Simulation summary

Formula & Case & Theory & Remark & Harmonic free energy of adsorption at 10 Pa and 200 °C [eV] & Harmonic free energy of adsorption at 10 Pa and 300 °C [eV] & Harmonic free energy of adsorption at 10 Pa and 400 °C [eV] \\
\hline
surface-bound C2H6 on aluminum-terminated θ-CuAl2(001) & - & optB88-vdW//rev-vdW-DF2 & the same calculation in rev-vdW-DF2 missed its lab check on binding energies & 0.67 & 0.85 & 1.02 \\
MoOBr3 adsorbed on Si-terminated tetragonal MoSi2(112) & - & rev-vdW-DF2 & this method missed its lab check on binding energies; some starts fell apart, so it may be short-lived & -2.15 & -1.84 & -1.53 \\
SiH3Cl adsorbed on Si-terminated HfSi(210) (axes b < c < a) & - & RPBE//rev-vdW-DF2 & the same calculation in rev-vdW-DF2 missed its lab check on binding energies & 0.56 & 0.82 & 1.08 \\
cyclo[CH(SiH3)CHCHCHCH] adsorbed on Si/Ti-terminated C54-TiSi2(131) (axes a < b < c) & - & rev-vdW-DF2 & this method missed its lab check on binding energies & -0.93 & -0.62 & -0.31 \\
AlHI2 adsorbed on Mo(110) & - & rev-vdW-DF2 & this method missed its lab check on binding energies; a bond is so stretched that an adsorbate may be little more than its pieces; some starts fell apart, so it may be short-lived & -2.86 & -2.59 & -2.33 \\
AlBr2Cl adsorbed on the Al/Sc-terminated Al3Sc(111) surface & - & r²SCAN+rVV10//rev-vdW-DF2 & the same calculation in rev-vdW-DF2 missed its lab check on binding energies & -0.77 & -0.52 & -0.27 \\
CH2CCHCCH adsorbed on Al/Co-terminated CoAl(110) & - & rev-vdW-DF2 & this method missed its lab check on binding energies & -2.89 & -2.58 & -2.26 \\
CH2CO adsorbed on the Ru(10-15) surface & - & rev-vdW-DF2 & this method missed its lab check on binding energies & -1.00 & -0.72 & -0.44 \\
Hacac adsorbed on Ni/Si-terminated NiSi(111) & Hacac: acetylacetone (enol) & rev-vdW-DF2 & this method missed its lab check on binding energies & -0.16 & 0.16 & 0.47 \\
SiH3CH3 adsorbed on Si-terminated CoSi2(111) & - & optB88-vdW//rev-vdW-DF2 & the same calculation in rev-vdW-DF2 missed its lab check on binding energies & 0.70 & 0.90 & 1.10 \\
Ir(C2H4)2Cp adsorbed on Ir(211) & - & optB88-vdW//rev-vdW-DF2 & the same calculation in rev-vdW-DF2 missed its lab check on binding energies; some starts fell apart, so it may be short-lived & -2.01 & -1.68 & -1.35 \\
surface-bound Al(N(CH3)2)F2 on the (110) facet of gamma-phase TiAl terminated by aluminum atoms & - & optB88-vdW//rev-vdW-DF2 & the same calculation in rev-vdW-DF2 missed its lab check on binding energies & -1.14 & -0.85 & -0.57 \\
HCOOH adsorbed on Co(0001) & - & rev-vdW-DF2 & this method missed its lab check on binding energies & 0.54 & 0.78 & 1.02 \\
WOF adsorbed on Si-terminated tetragonal WSi2(112) & - & optB88-vdW//rev-vdW-DF2 & the same calculation in rev-vdW-DF2 missed its lab check on binding energies & -4.30 & -4.01 & -3.72 \\
AlH2(CH3) adsorbed on the Al/Ni-terminated NiAl(110) surface & - & r²SCAN+rVV10//rev-vdW-DF2 & the same calculation in rev-vdW-DF2 missed its lab check on binding energies & -1.23 & -0.97 & -0.71 \\
CH2CHCHCCCH2 adsorbed on the Al/Ir-terminated IrAl(110) surface & - & r²SCAN+rVV10//rev-vdW-DF2 & the same calculation in rev-vdW-DF2 missed its lab check on binding energies & -2.42 & -2.09 & -1.75 \\